{"formula": "Ba₂Zn₃", "sg": "#166", "xc": "MACE-MPA-0 (machine-learned potential)", "elastic modulus C44 [GPa]": 13.59, "Hill-averaged Poisson ratio": 0.326, "polycrystalline longitudinal sound velocity [km s⁻¹]": 2.456, "polycrystalline transverse sound velocity [km s⁻¹]": 1.247, "Debye temperature from elastic constants [K]": 128.0}